DFT results

Compound  Space group  Functional  Bulk elastic modulus [GPa]
ordered Al₀.₂₅Ga₀.₇₅Sb₀.₇₅P₀.₂₅  R3m  DFT (PBEsol)  58
TlRb₂CsCl₄  P2/m  PET-OMat-S (machine-learned potential)  14
SrCaI2Br2  P-1  SevenNet-0 (machine-learned potential)  21
SnTiZnMgO₆  R3  DFT (PBEsol)  154
ordered LiSr₀.₅Ca₀.₅As  P-3m1  DFT (PBEsol)  45
ordered Ca₂SnSe₃.₅S₀.₅  Pm  SevenNet-0 (machine-learned potential)  34
HgLi₂SiTe₄  I-42m  DFT (PBEsol)  30
MgPb2SnSe4  C2/m  PET-OMat-S (machine-learned potential)  49
AlZn₂Au₄  I4/mmm  DFT (PBEsol)  129
RuCa₄  Pm-3m  DFT (PBEsol)  29
ordered Hf₀.₅Zr₁.₅Cu  P4mm  PET-OMAD-S (machine-learned potential)  107
SnSiGe₅C  Cm  PET-OMAD-S (machine-learned potential)  78
Rb2IBrF2  Cmcm  PET-MAD-S 1.6 (machine-learned potential)  22
MgPd₂Sc₃  P4/mmm  DFT (PBEsol)  82
BiInSb2Te6  Imm2  DFT (PBEsol)  49
RhAgW₂  Pmm2  DFT (PBEsol)  270
BaLaCuSe4  I4mm  DFT (PBEsol)  65
MoCr₂Nb₂Ta  Cmmm  MACE-MPA-0 (machine-learned potential)  240
InScCO  P6₃mc  DFT (PBEsol)  149
PdS (palladium sulfide)  P4₂/mmc  r2SCAN meta-GGA  111
BiAgBaSr  F-43m  r2SCAN meta-GGA  32
Pb3GeO6  R-3  DFT (PBEsol)  121
La₂CuSiAl₆  P4mm  DFT (PBEsol)  84
TiPtTe4  P-3m1  rVV10  43
Bi₂Au₃KRb₂  R-3m  MACE-MPA-0 (machine-learned potential)  18
Al₇P₂AsSb₄  R3m  PET-OMAD-S (machine-learned potential)  59
W3MoGeSi7  P4mm  DFT (PBEsol)  223
InRh₄NbMg₂  P4/mmm  PET-OMat-S (machine-learned potential)  151
In3Ga3AlAs7  R3m  PET-MAD-S 1.6 (machine-learned potential)  60
ordered In₀.₂₅Ga₀.₇₅P₀.₇₅Sb₀.₂₅  R3m  MACE-MPA-0 (machine-learned potential)  58
PtNb₃N  Pmmm  MACE-MPA-0 (machine-learned potential)  214
ordered Ta₀.₂₅Nb₀.₇₅Ga  Cm  DFT (PBEsol)  174